Calculated properties

Q: What does LAK on r²SCAN geometries give for an O atom (bonded to 1 In and 2 Ga at 1.82 to 2.09 Å) (the lower in coupling of 2 such) in amorphous InGaZnO4 of low density (4.75 g/cm³) (defect-free, quenched sample 3) (remark: such values missed their lab check; a learned potential made the glass)?
A: The nuclear quadrupole coupling constant C_Q of ¹⁷O is 3.47 MHz.